Calculations on Ca₅O₆Sr in C2/m with hybrid DFT (HSE06) yield an a-axis length of 5.956 angstrom, a unit-cell parameter b of 10.32 angstrom, a unit-cell edge length c of 5.951 angstrom, a ρ_calc of 3.700 g/cm³, a mean nearest-neighbour distance of 2.380 angstrom and a β (conventional cell) of 109.5 deg.